Simulation summary

With DFT-r2SCAN, we obtain for B₂PN (space group #115) a formation enthalpy of -0.36 eV atom⁻¹. With r²SCAN+rVV10, we obtain for Hf₂Ru (space group #164) a formation enthalpy of -0.35 eV atom⁻¹. Calculations on GeSbTe3 (space group R-3) with DFT (LDA) yield a formation enthalpy of -0.06 eV atom⁻¹. With DFT-r2SCAN, we obtain for Gd₅ScTeO₁₂ (space group #1) a Hill-averaged shear modulus G_H of 67.59 GPa, an aggregate Young's modulus Y (VRH) of 175.8 GPa, a highest phonon frequency at q = 0 for the cell used in the calculation of 702.2 cm-1, a max. atomic spin moment m_s of 6.906 μB, a mixing energy relative to Gd₆TeO₁₂ and Sc₆TeO₁₂ in the R3̄ structure of 12.34 meV per atom and an isotropic Poisson ratio (VRH) of 0.301. With DFT-r2SCAN, we obtain for TiW (space group #129) (remark: without LO-TO splitting) a top zone-centre optical mode of 272 cm-1. Calculations on Mg₃HgS₄ (space group #215) with PET-OMAD-S (machine-learned potential) yield a frequency of the lowest Γ-point optical mode (negative values denote imaginary frequencies) of 49.95 cm-1. Calculations on MoGeO₂ (space group #166) with DFT-PBEsol yield a bulk modulus of 159 GPa. With DFT-PBEsol, we obtain for PbGe (space group P63mc) (remark: metallic, and in good metals electrons carry most of the heat; the lattice part leaves out scattering by electrons, so may be too high) a frequency of the lowest Γ-point optical mode (negative values denote imaginary frequencies) of 21.50 cm-1, a mean phonon thermal conductivity κ_ph at a temperature of 300 K of 8.845 W/mK, a κ_L perpendicular to c at room temperature of 8.617 W/mK and a lattice thermal conductivity (κ_xx + κ_yy + κ_zz)/3 at room temperature with one isotope per element of 9.006 W/mK.